Calculated properties

formula & symmetry & case & method & remark & result \\
\hline
gaseous GaMe2(CH2tBu) & - & name: dimethyl(neopentyl)gallium & binary-encounter-Bethe (BEB) theory on G0W0 levels//ωB97X-D3(BJ) & not checked against measurements & electron energy at the ionization cross section maximum 72 eV \\
substitutional Pd at the Si site 5.4 Å below the Sc-terminated ScSi(010) surface & - & lattice constants c < a < b & rev-vdW-DF2 & run without spin, though it may be magnetic & Pd z-coordinate relative to the top atoms of the clean slab (positive towards vacuum) -5.36 Å; off-site displacement of Pd 0.03 Å; nearest Pd–Si separation 2.46 Å; nearest Pd–Sc separation 2.74 Å; partial charge on Pd from Bader analysis -1.73 e; largest host-lattice atomic displacement u$_{max}$ 0.04 Å \\
SnO$_2$(110) (rutile, fluorinated, F coverage 9.3 nm⁻²) & - & reaction Sn(OCH3)3* + F* + CH3OH(g) → Sn(OCH3)4* + HF(g) at a top Sn atom (originally bonded to 5 O and 1 F), 1.29 nm² supercell & HSE06-D3(BJ)//r2SCAN+rVV10 & not checked against measurements; a state may be metastable; sensitive to the slab's thickness & reaction energy of ligand uptake 0.11 eV \\
molybdenum & Im$\bar{3}$m & solute element Au at the (110)-oriented free surface, substitutional Au on a mid-terrace top-layer Mo site of unreconstructed vicinal (5 4 $\bar{1}$), 11.5 Å wide terraces, one Au every 8.1 Å along the [1$\bar{1}$1] step direction & DFT (PBEsol) & - & z − z(unrelaxed terrace) 0.15 Å; shortest gold-molybdenum distance 2.81 Å \\
Si2H6 adsorbed on bare In0.5Ga0.5As(110) & - & coverage 0.69 per nm², intact & r2SCAN+rVV10 & the alloy is an ordered stand-in & vacuum energy level shift on adsorption -0.29 eV \\
a-In–Ga–Zn–O with cation ratio In:Ga:Zn = 5:1:6 & - & O atom (bonded to 2 In and 2 Zn; to 1 In and 3 Zn without the defect; 2.64 Å from the defect) at an O vacancy holding two H (charge +2; as one H on metal and a hydroxyl; the missing O was bonded to 1 In and 2 Zn; nearest metals Zn at 1.9 Å, Zn at 2.0 Å, In at 2.2 Å, Zn at 2.7 Å and Zn at 3.1 Å) & r2SCAN meta-GGA & not checked against measurements; a learned potential made the glass; without the cell's charged background, about 0.2 eV higher per unit of positive charge; with the core hole its sign may differ & initial-state O 1s core-level binding energy shift relative to the O average in the defect-free film 0.01 eV; change in the atom's initial-state O 1s binding energy on introducing the defect 0.08 eV \\
gas-phase ligand exchange Rh(EtCp)(cod) + Al(CH3)3 → Rh(CH3)(cod) + Al(EtCp)(CH3)2 & - & cod: 1,5-cyclooctadiene & PBE0-D3(BJ)//ωB97X-D3(BJ) & not checked against measurements & 298 K enthalpy of the transition structure for elementary step 1 of 2 on the singlet PES relative to infinitely separated reactants 71.9 kJ mol⁻¹ \\
TiN(111) with a complete NH monolayer at the would-be N positions & - & Si atom (in ClH2Si; bonded to 2 H and Cl, and to N of the surface) of the adsorbed product of the step N-H* + SiH2Cl2 → N-SiH2Cl* + HCl, at a coverage of 1.08/nm² & PBEsol ΔSCF on r2SCAN+rVV10 geometries & not checked against measurements; an idealized termination; the product may have lower forms & Si 2p3/2 CLS (reference: Si bonded to 2 H and 2 Cl in SiH$_2$Cl$_2$ gas, adsorbate-free surface WF added) -4.68 eV \\